Simulation summary

Within ωB97X-D3(BJ), gaseous Te(SiH3)Cl⁺ (doublet, cation of: chloro(silyl)tellurium) is found to have a Hirshfeld charge on Te of 0.60 e, a silyl group charge (Hirshfeld) of 0.33 e, a Hirshfeld charge on Cl of 0.07 e, an unpaired spin population on tellurium from Hirshfeld analysis of 0.81, a net spin on the silyl (SiH₃) ligand in the Hirshfeld scheme of 0.05 and an unpaired spin population on chlorine from Hirshfeld analysis of 0.14.

the Σ21 (4-21)[11-2] symmetric tilt grain boundary in CsCl-type RhAl was studied in r2SCAN, where its closest Al-Al approach equals 2.61 Å, its min. Al-Rh interatomic distance, d_min equals 2.36 Å and its closest Rh-Rh approach equals 2.47 Å.

BCl3 on H-terminated Si0.5Ge0.5(100)-(2×1), with one H per dimer atom (associative (non-dissociative) adsorption at 0.82 nm⁻²) was studied in RPA+rSE@PBEsol//r2SCAN+rVV10 (remark: not checked against measurements; one random arrangement of the alloy), where its binding energy to the surface (negative if bound) equals -0.30 eV.

gaseous HfF4(NCMe) (name: (acetonitrile)tetrafluorohafnium) was studied in ωB97M-V without VV10//ωB97X-D3(BJ) (remark: not checked against measurements), where its mean static electronic polarizability ⟨α⟩ equals 9.65 Å3.